When Cd_Mg in MgZnSnGeO6 (R3, rhombohedral) (1/4 substitution) is calculated with PBEsol (remark: doubtful), the substitution energy is 4.0 eV.